Calculated properties

r²SCAN+rVV10 run on C2H2F3KO4S (1 0 0) [P21/c, monoclinic], terminated by F over F and H finished: E_cleav = 10.0 meV/Å², direction-averaged surface stress (tensile positive) = -0.1 N/m
PBE0 run on m-HfO2, N_O–F_i pair (remark: N_O–F_i(+2) can rearrange into a lower defect; the host may rearrange around N_O–F_i(+2); N_O–F_i(0) can rearrange into a lower defect; N_O–F_i can rearrange into a lower defect) finished: trap level Et − Ev (2+/0) = 2.23 eV
HSE06 hybrid DFT run on orthorhombic ZnSb (0 1 0) [Pbca, orthorhombic], terminated by Zn over Sb, from the bulk band edges finished: electron affinity = 3.93 eV
r²SCAN+rVV10 run on ordered InAs0.25P0.75 (1 0 0) [P-43m, cubic], terminated by a half layer of P over 2 In finished: Δz of surface P (positive away from the slab center) = 0.01 angstrom
r2SCAN meta-GGA run on Sr2ZrTiO6 (0 0 1) [I4/m, tetragonal], terminated by Sr2O2 over ZrTiO4, from the bulk band edges finished: ionization energy = 4.03 eV
r2SCAN meta-GGA run on Be2Ge2As3P (1 1 -1) [C2, monoclinic], terminated by BeAs over GeAs, from the bulk band edges finished: electron affinity = 4.25 eV
r²SCAN+rVV10 run on Cu2CdGeTeSe3 (0 0 1) [Cm, monoclinic], terminated by a half layer of Cu over 2 Se, from the bulk band edges finished: electron affinity = 4.77 eV
HSE06 hybrid DFT run on BaBi2S4 (0 0 1) [Cmcm, orthorhombic], terminated by BaS over S, from the bulk band edges finished: ionization energy = 4.75 eV
r²SCAN with HSE06 band edges run on ordered In0.125Ga0.875As [F-43m, cubic], As_In (remark: further charges may be stable) finished: no. of unpaired electrons for defect charge +2 = 0.00, no. of unpaired electrons for defect charge +1 = 1
DD-RSH-CAM run on ordered MgBr0.5Cl1.5 [R-3m, rhombohedral], V_Cl (remark: further charges may be stable) finished: trap level Et − Ev (1+/0) = 5.82 eV, trap depth Ec − Et (1+/0) = 2.60 eV, trap level Et − Ev (0/1-) = 6.17 eV, trap depth Ec − Et (0/1-) = 2.24 eV
r2SCAN meta-GGA run on rock-salt MgS [Fm-3m, cubic], neutral V_Mg, under magnesium-rich conditions finished: formation enthalpy = 6.00 eV
r²SCAN+U run on BaVOF4 (1 1 0) [Fdd2, orthorhombic], terminated by OF over F finished: filled surface-state level above Ev = 0.66 eV, direction-averaged surface stress (tensile positive) = 0.7 N/m
r2SCAN meta-GGA run on AgTi3S6 (0001) [P-31c, trigonal], terminated by a half layer of Ag over 3 S finished: surface energy σ = 0.33 J/m2
r2SCAN meta-GGA run on Mg2Rh3Te (11-20) [P-3m1, trigonal], terminated by Mg2Rh3Te over Mg2Rh3Te finished: surface energy σ = 0.90 J/m2
DD-RSH-CAM run on LiNbO3-type LiTaO3, W_Li finished: emission bandwidth at 300 K for hole capture by a center of charge +4 = 0.85 eV
r²SCAN+rVV10 with HSE06 band edges run on ScInS3 [Cmc21, orthorhombic], N_S, position 4a, x/a = 0, y/b = 0.39, z/c = 0.68 (remark: further charges may be stable) finished: emission linewidth at 300 K for electron capture by the 0 charge state = 0.44 eV